{"formula": "anatase TiO2 with 2 Al for Ti and 1 O vacancy in 8 formula units", "case": "lowest arrangement found, (001) film at -2% biaxial strain, space group P1, the ideal anatase cell's axes a ≤ b", "xc": "PBEsol on r²SCAN+rVV10 geometries", "remark": "not checked against measurements; the anatase cell is partly reconstructed; functionals give different forms of the anatase cell", "⟨Z*aa⟩ of Al [e]": 3.38, "avg. Al Born effective charge (BEC, bb component) [e]": 3.00, "site-averaged BEC of Al along c [e]": 3.71, "⟨Z*aa⟩ of Ti [e]": 5.34, "avg. Ti Born effective charge (BEC, bb component) [e]": 5.46, "site-averaged BEC of Ti along c [e]": 5.03}
{"formula": "CsCl-type NiAl Σ3 (112)[1-10] symmetric tilt boundary with Si replacing Ni", "case": "solute coverage of 4.98 nm⁻²", "xc": "LAK + Landauer transport", "remark": "the same calculation in r2SCAN missed its lab check on pure metals' clean boundaries; the solute changed the boundary's structure; may not be converged", "solute-induced increase in specific grain boundary resistance [fΩ m²]": 0.549, "specific resistance [fΩ m²]": 0.855, "electron reflection coefficient R (mean) [%]": 47.2, "Landauer conductance per unit cross-sectional area [×10¹⁵ S/m²]": 0.5523}
{"formula": "cleavage of the Si–O bond by aqueous HF2⁻ in the SiF3-OSiH3 cluster model of SiO2", "case": "3 additional explicit H₂O, etchant at 1 mol L⁻¹, associative reaction path", "xc": "DLPNO-CCSD(T)/CBS//B3LYP-D4 plus ωB97M-V/SMD solvation", "remark": "this method missed its lab check", "Gibbs free energy of the reactant complex relative to the separated reactants at 25 °C [kJ mol⁻¹]": 30.8, "Gibbs free energy at 25 °C of adduct intermediate Int1 referenced to the infinitely separated reactants [kJ mol⁻¹]": -17.4, "Gibbs free energy of TS2 (Si–F bond formation and 2 H transfers) relative to the separated reactants at 25 °C [kJ mol⁻¹]": 5.9, "Gibbs energy ΔG of the 2nd intermediate (addition complex) relative to the infinitely separated reactants at 25 °C [kJ mol⁻¹]": -19.7, "free energy of adduct intermediate IM3 with respect to the isolated reactants at 25 °C [kJ mol⁻¹]": -33.7, "G_rel of the 4th TS (Si–O bond-breaking step, 25 °C, separated reactants as reference) [kJ mol⁻¹]": -13.4}
{"formula": "zinc-blende silicon carbide", "case": "substitutional strontium impurity at the carbon site, q = +4, n_def = 1 × 10²⁰ cm⁻³, no scattering by free carriers", "xc": "HSE06 (partly with r²SCAN force constants) + T-matrix and Boltzmann transport", "remark": "the same calculation in r2SCAN missed its lab check on dopants that give free carriers; from a small supercell, whose images affect the defect strongly; rough, as an atom is too loosely held to be harmonic", "κ_lat at room temperature with the defects modeled as pure mass disorder [W/m-K]": 225}
{"formula": "Ta", "sg": "Im-3m", "case": "interstitial S", "xc": "r²SCAN + defect scattering theory", "residual resistivity increase per at.% of defects, dilute limit [μΩ cm per at.%]": 7.82}
{"formula": "neutral loss of NO on electron ionization of gaseous Mo(CO)(NO) (products: Mo(CO)⁺ + NO + 2 e⁻)", "xc": "B2GP-PLYP-D3(BJ)//ωB97X-D3(BJ)", "remark": "not checked against measurements; a ground state's spin is unsure; spin-contaminated", "Eth (thermochemical, 0 K) [eV]": 9.06}
{"formula": "rutile GeO2", "sg": "P42/mnm", "case": "P on Ge's site, charge +1, no free-carrier scattering, 1e20 defects/cm³", "xc": "r²SCAN + T-matrix and Boltzmann transport", "remark": "this method missed its lab check on dopants that give free carriers; the defect's scattering is probably a little low", "average phonon-defect scattering rate at 1.5 THz due to force-constant changes only [ns⁻¹]": 0.12, "average phonon-defect scattering rate at 2 THz due to force-constant changes only [ns⁻¹]": 0.38, "average phonon-defect scattering rate at 3 THz due to force-constant changes only [ns⁻¹]": 2.4, "average phonon-defect scattering rate at 4 THz due to force-constant changes only [ns⁻¹]": 12, "average phonon-defect scattering rate at 6 THz due to force-constant changes only [ns⁻¹]": 58, "average phonon-defect scattering rate at 8 THz due to force-constant changes only [ns⁻¹]": 63}
{"formula": "bcc Mo Σ11 (332)[1-10] symmetric tilt grain boundary containing O", "case": "area per solute atom of 0.93 nm²", "xc": "DFT (r2SCAN)", "remark": "this method missed its lab check", "solute binding energy at the most stable site relative to an interstitial site in bulk Mo, negative if bound [eV]": -2.60}
{"formula": "the reaction SiH3Cl* → SiH2Cl* + H* on Si-terminated NiSi2(111)", "xc": "RPBE//rev-vdW-DF2", "apparent activation energy relative to the gas-phase reactant [eV]": 0.77}
{"formula": "stack of HfO2 (monoclinic, (010) orientation) between TiN(001) electrodes with its oxygen content raised by 3.7 atoms/nm²", "case": "O atom (bonded to 1 Ti at 1.96 Å and 2 Hf at 2.02 to 2.04 Å; 0.1 Å from the defect's centre; 1.9 Å into the monoclinic HfO2(010) from the electrode's outer plane) at an O vacancy (2.0 Å into the monoclinic HfO2(010) from the electrode's outer plane) in a stack", "xc": "PBEsol ΔSCF on r²SCAN geometries", "remark": "atoms' shifts narrowly missed their lab check; one small model of the interface; includes a wider rearrangement of the stack; atoms move off their sites; the defect has rebonded away from its first site; the oxide's binding energies are probably too high", "O 1s BE (vs. EF, calibrated to one measured line) [eV]": 530.67}
{"formula": "the gas-phase silylation Al(C2H5)3 + SiH4 → Al(C2H5)2(SiH3) + C2H6", "xc": "ωB97X-D3(BJ)", "Al-Si bond length in the first product (bond formed by the reaction) [Å]": 2.45, "Mayer bond index for the Al-Si bond formed in the first product": 0.93, "Hirshfeld atomic charge of aluminum in product 1 [e]": 0.49, "r_H–C (new bond in product 2) [Å]": 1.10, "BO_Mayer(H–C) of the new bond in product 2": 0.98}
{"formula": "vacant O site in amorphous InGaZnO4", "case": "mean over O sites whose first shell is 3 In + 1 Zn", "xc": "DFT (r2SCAN)", "remark": "a learned potential made the glass; not checked against measurements", "energy relative to the average O site, charge +2 [eV]": 0.19}
{"formula": "K + Zn system (two neutral atoms in free space)", "case": "lowest electronic state found, unrestricted calculation", "xc": "scalar-relativistic r²SCAN", "2M_S at R = 0.5 Å": 3, "2M_S at R = 0.6 Å": 1, "2M_S at R = 0.7 Å": 1, "2M_S at R = 0.8 Å": 1, "2M_S at R = 0.9 Å": 1, "2M_S at R = 1 Å": 1}
{"formula": "amorphous SiO2 with 4.1 OH groups/nm²", "case": "F atom (bonded to Ti; accepting an H bond from O; one of 4 alike) of intact adsorbed TiF4, at a coverage of 0.69/nm²", "xc": "r²SCAN+rVV10", "remark": "one small patch, and a learned potential made the glass; the surface is metastable, as it has a lower form", "r(F-Ti) [Å]": 1.87, "length of the hydrogen bond accepted from oxygen, measured between H and the acceptor [Å]": 1.89, "vertical position with respect to the top non-H surface atom prior to adsorption [Å]": 0.2}
{"formula": "Pca21-phase ZrO2 doped with 6.25% Gd and 3.12% Ti (cation-site basis) and containing 1.56% compensating O vacancies (O-site basis)", "case": "σ = 0, Zr29Gd2TiO63 SQS (one configuration), monodomain, direction 1 = longest axis, direction 3 = +P defined from the fluorite structure", "xc": "DFT (PBEsol)", "remark": "not checked against measurements", "e33 [C m⁻²]": -1.37, "e31 [C m⁻²]": -1.47, "e32 [C m⁻²]": -1.67, "e15 [C m⁻²]": -0.17, "e24 [C m⁻²]": 0.82}
{"formula": "c-C(CHCH3)CHCHCHCH/Ru(0001)", "xc": "rev-vdW-DF2", "remark": "this method missed its lab check", "ΔE_ads (negative for stable adsorption) [eV]": -3.75, "formation energy relative to CH4(g) and H2(g) [eV]": 4.52}
{"formula": "gas-phase oxidative addition Rh(EtCp)(CO) + NH3 → RhH(EtCp)(NH2)(CO)", "xc": "transition-state theory with Eckart tunneling on r²SCAN-D4//ωB97X-D3(BJ)", "remark": "the same calculation in ωB97M-V missed its lab check on rates; may be far slower at low pressure; the pair may be trapped as a complex", "log10 rate constant (cm3 molecule-1 s-1, 100 °C, high-P limit)": -11.5, "log10 rate constant (cm3 molecule-1 s-1, 200 °C, high-P limit)": -12.1, "log10 rate constant (cm3 molecule-1 s-1, 300 °C, high-P limit)": -12.4, "log10 rate constant (cm3 molecule-1 s-1, 400 °C, high-P limit)": -12.5}
{"formula": "clean Si(001)-2×1, strained by −1.5% in its plane", "case": "reaction Sn (adatom) + Si (top layer) → Sn (top layer) + Si (adatom) (incorporation of an adatom), 2.29 nm² cell", "xc": "RPBE//r²SCAN+rVV10", "remark": "not checked against measurements", "incorporation energy (negative if favorable) [eV]": 0.28}
{"formula": "monoclinic gallium oxide", "case": "sulfur in an interstitial position, at the lowest point of the migration energy curve", "xc": "hybrid DFT (HSE06)", "remark": "a rival form or path lies close; not checked against measurements", "minimum principal component of the elastic dipole tensor, charge state +2, Fermi level at the valence band maximum (positive for expansion) [eV]": 19.5, "elastic dipole P_mid (intermediate eigenvalue, positive for outward expansion of the crystal), charge +2, EF = VBM [eV]": 27.3, "elastic dipole tensor, max. principal value (q = +2, EF at VBM, > 0 for expansion) [eV]": 28.3}
{"formula": "Cu_i in amorphous CaMgSi2O6", "case": "charge +2, Fermi level at the gap centre, ⟨lowest-energy site⟩ averaged over the simulation cells", "xc": "DD-PBE0 on r²SCAN geometries", "remark": "not checked against measurements; a learned potential made the glass", "solution energy with a gas-phase Cu atom as reference [eV]": -2.16}
{"formula": "gaseous TiPhCl3⁻", "case": "doublet, anion of: trichloro(phenyl)titanium", "xc": "ωB97X-D3(BJ)", "q_Hirshfeld(Ti) [e]": 0.32, "Hirshfeld charge on the phenyl ligand [e]": -0.38, "minimum Hirshfeld atomic charge q(Cl) [e]": -0.32, "maximum Cl partial atomic charge (Hirshfeld) [e]": -0.29, "unpaired spin population on titanium from Hirshfeld analysis": 0.89, "Hirshfeld spin population on the phenyl ligand": 0.04}
{"formula": "amorphous 4:2:3 indium-gallium-zinc oxide", "case": "16 Ga atoms, defect-free, melt-quenched sample 2", "xc": "LAK on r²SCAN geometries", "remark": "such values missed their lab check; a learned potential made the glass", "average absolute nuclear quadrupole coupling constant C_Q of ⁷¹Ga across all sites [MHz]": 15.4, "average magnitude of C_Q(⁷¹Ga) for the 12 Ga atoms bonded to 4 O [MHz]": 14.9, "average magnitude of C_Q(⁷¹Ga) for the 4 Ga atoms bonded to 5 O [MHz]": 17.2}
{"formula": "diamond cubic silicon", "sg": "Fd-3m", "case": "arsenic–oxygen defect pair (As_Si–O_i), most stable configuration of each charge state", "xc": "DD-r²SCAN", "minimum principal component of the elastic dipole tensor, charge state +1, Fermi level at the valence band maximum (positive for expansion) [eV]": 3.5, "elastic dipole P_mid (intermediate eigenvalue, positive for outward expansion of the crystal), charge +1, EF = VBM [eV]": 3.8, "elastic dipole tensor, max. principal value (q = +1, EF at VBM, > 0 for expansion) [eV]": 18.7}
{"formula": "an O dangling bond (backed by two Hf) near the interface of amorphous HfO2 on monolayer WSe2", "case": "1.2 Å into the amorphous HfO2 from interface 2", "xc": "HSE06+D3(BJ)", "remark": "one site in one model; shallow levels aren't counted", "stable charge state across the band gap of monolayer WSe2 [e]": -1}